First-principles data

formula; case; functional; remark; result
amorphous Si3N4 with 4.3 NH2 and 4.3 NH per nm²; "reaction N-[C6H12BO2]* + MoCl5 → N-MoCl4* + [C6H12BO2]Cl at a full inhibitor layer of pinacolborane (bound by HBpin + H* → BC6H12O2* + H2; 1.7 per nm²), 1.16 nm² cell, gas at 10 Pa"; transition-state theory on r2SCAN+rVV10; "not checked against measurements; its edge-sharing tetrahedra may be unusually reactive; one patch of a glass that a learned potential made; the slab has a lower form; with estimated vibrations"; "log10 of the net rate per site in s⁻¹, ignoring competing reactions (250 °C) -13.3; log10 of the net rate per site in s⁻¹, ignoring competing reactions (400 °C) -10.6; log10 of the net rate per site in s⁻¹, ignoring competing reactions (550 °C) -8.8"
gas-phase reaction HfI4 + Si(NH2)(OSiH3)3 → Hf(NHSi(OSiH3)3)I3 + HI; "second reactant: a molecular model of an amino group on oxide; surface modeled: silicon oxynitride"; transition-state theory with Eckart tunneling on ωB97M-V//ωB97X-D3(BJ); "not checked against measurements; the pair has a much lower bound form, so the molecule may stay on the site instead; another of the model's groups binds in the highest saddle, which may lie too low"; "log10 of the reaction probability per collision (100 °C, high-pressure limit) -9.6; log10 of the reaction probability per collision (200 °C, high-pressure limit) -9.3; log10 of the reaction probability per collision (300 °C, high-pressure limit) -9.0; log10 of the reaction probability per collision (400 °C, high-pressure limit) -8.7"
Ru (0001), bare; "bis(ethylcyclopentadienyl)ruthenium adsorbed on a full inhibitor layer of butanoic acid (bound by nPrCOOH → C4H7O2* + ½ H2; 6.3 per nm²), less one molecule per cell,, at a gas pressure of 10 Pa, in a 1.57 nm² simulation cell"; transition-state theory on rev-vdW-DF2//r2SCAN+rVV10; "not checked against measurements; with estimated vibrations"; log10 of the equilibrium fractional coverage by the intact molecule, ignoring reactions (250 °C) -11.0
clean GaN(000-1)-2×2 with Ga adatoms; neutral Si atom on Ga's site, 1.05 nm² cell; r2SCAN+rVV10; "the polar slab has an unscreened field; the reference has a trapped carrier, so it depends on that one's depth"; "mean length of the Si atom's bonds to the host (in an adatom's place) 2.20 Å; mean length of the Si atom's bonds to the host (in the second atomic layer) 1.76 Å; mean length of the Si atom's bonds to the host (in the fourth atomic layer) 1.77 Å; mean length of the Si atom's bonds to the host (in the sixth atomic layer) 1.77 Å"